LAK on r²SCAN geometries gives a Zn atom (bonded to 4 O; 3.58 Å from the defect) (the higher in coupling of 2 such) at interstitial H (charge -1; as H on metal; nearest metals Zn at 1.7 Å, Zn at 1.7 Å, Zn at 2.6 Å, Zn at 2.6 Å and Zn at 2.7 Å) in amorphous InZnO_x (In/Zn = 1/3) (remark: such values missed their lab check; a learned potential made the glass; usually not the lowest form at this charge) a quadrupole coupling C_Q of ⁶⁷Zn of -14.5 MHz. HSE06 on r²SCAN geometries gives a Zn atom (bonded to 6 O; to 4 O without the defect; 2.86 Å from the defect) at interstitial H (charge -1; as H on metal; nearest metals Ga at 1.5 Å, Zn at 2.5 Å, In at 2.6 Å, Zn at 2.9 Å and In at 3.3 Å) in melt-quenched amorphous InGaZnO₄ (quench rate 270 K/ps) (remark: such values missed their lab check; a learned potential made the glass; usually not the lowest form at this charge) a quadrupole coupling C_Q of ⁶⁷Zn of 11.6 MHz. HSE06 on r²SCAN geometries gives a Zn atom (bonded to 5 O at 2.00 to 2.31 Å) in amorphous mixed oxide of indium, gallium and zinc in the atomic proportions 1:3:2 (pristine, quenched model 1) (remark: such values missed their lab check; a learned potential made the glass; the sign means little, as η is near 1) a quadrupole coupling C_Q of ⁶⁷Zn of -19.6 MHz. LAK on r²SCAN geometries predicts that a Zn atom (bonded to 4 O at 1.97 to 2.02 Å) in amorphous In-Ga-Zn oxide (In:Ga:Zn = 1:4:1) (defect-free, quenched sample 2) (remark: such values missed their lab check; a learned potential made the glass) has a quadrupole coupling C_Q of ⁶⁷Zn of 19.1 MHz. r2SCAN gives a Zn atom (neighbours O at 1.88, 1.94 and 2.11 Å; H at 1.62 Å; nearest metal Zn at 2.72 Å; 1.62 Å from the defect) at interstitial H (charge -1; as H on metal; nearest metals Zn at 1.6 Å, In at 2.0 Å, Zn at 3.0 Å, Ga at 3.1 Å and Zn at 3.2 Å) in amorphous mixed oxide of indium, gallium and zinc in the atomic proportions 5:1:6 (remark: such values missed their lab check; a learned potential made the glass; usually not the lowest form at this charge) a quadrupole coupling C_Q of ⁶⁷Zn of 29.3 MHz and a field-gradient asymmetry η of 0.54. r2SCAN predicts that a Zn atom (bonded to 4 O; 3.33 Å from the defect) at an O vacancy (charge 0; the missing O was bonded to 1 In, 1 Ga and 1 Zn; nearest metals In at 1.1 Å, Zn at 1.8 Å, Ga at 2.9 Å, Zn at 3.1 Å and Zn at 3.3 Å) in amorphous In-Ga-Zn oxide (In:Ga:Zn = 1:1:4) (remark: such values missed their lab check; a learned potential made the glass) has a quadrupole coupling C_Q of ⁶⁷Zn of -14.2 MHz and a field-gradient asymmetry η of 0.60. HSE06 on r²SCAN geometries gives a Zn atom (bonded to 4 O and 1 H; to 4 O without the defect; 1.86 Å from the defect) at interstitial H (charge -1; as H on metal; nearest metals In at 1.8 Å, Zn at 1.9 Å, In at 2.7 Å, Zn at 2.8 Å and Zn at 3.6 Å) in amorphous In-Ga-Zn oxide (In:Ga:Zn = 5:1:3) (remark: such values missed their lab check; a learned potential made the glass; usually not the lowest form at this charge) a quadrupole coupling C_Q of ⁶⁷Zn of -11.2 MHz. r2SCAN predicts that a Zn atom (bonded to 4 O; 3.46 Å from the defect) at interstitial H (charge -1; as H on metal; nearest metals Zn at 1.6 Å, Ga at 1.8 Å, In at 3.0 Å, Zn at 3.5 Å and In at 3.5 Å) in amorphous In-Ga-Zn oxide (In:Ga:Zn = 2:1:2) (remark: such values missed their lab check; a learned potential made the glass; usually not the lowest form at this charge; includes a lasting rearrangement of the glass) has a quadrupole coupling C_Q of ⁶⁷Zn of 32.3 MHz and a field-gradient asymmetry η of 0.58.